| compound | space group | case | method | remark | result |
|---|---|---|---|---|---|
| HfTe₂ | P6₃mc | Ta_Hf center, 1 of 8 replaced | r²SCAN+D3(BJ) | doubtful | N(E) within ~0.4 eV of E_F 0.262 states/eV per atom |
| Al₂InMgSr | Imm2 | - | mBEEF | - | N(E) within ~0.4 eV of E_F 0.247 states/eV per atom |
| SnCu₂Au₂ | P4/mbm | Al_Sn center, 1 of 6 replaced | PBEsol | - | N(E) within ~0.4 eV of E_F 0.276 states/eV per atom |
| Al₂Au₇Mg | Fmmm | Zn_Au center (11-fold site), 1 of 21 replaced | HSE06 | - | N(E) within ~0.4 eV of E_F 0.239 states/eV per atom |
| In₂PdIrBa | Cmme | Zn_In center (5-fold site), 1 of 12 replaced | r2SCAN | - | N(E) within ~0.4 eV of E_F 0.500 states/eV per atom |
| beta-LiSn | I41/amd | - | LDA | - | N(E) within ~0.4 eV of E_F 0.275 states/eV per atom |
| Co₄Hf₃Si₄ | Immm | - | PBEsol | - | N(E) within ~0.4 eV of E_F 0.649 states/eV per atom |
| Ta₂N | P3̄1m | - | PBEsol | - | N(E) within ~0.4 eV of E_F 0.370 states/eV per atom |
| Pd₄Sc₅Ge₆ | C2/m | - | PBEsol | - | N(E) within ~0.4 eV of E_F 0.345 states/eV per atom |
| AlFeMn | P4/nmm | - | HSE06 | - | N(E) within ~0.4 eV of E_F 0.425 states/eV per atom; spin polarization near the Fermi level -42.09 %; largest local magnetic moment (spin contribution) 3.897 μB |
| ordered Bi₂Se₀.₅Te₂.₅ | Imm2 | - | PBEsol | - | N(E) within ~0.4 eV of E_F 0.612 states/eV per atom |
| HfZrAu2Ge4 | P4mm | neutral Zr vacancy, 32-atom cell | PBEsol | - | N(E) within ~0.4 eV of E_F 0.445 states/eV per atom |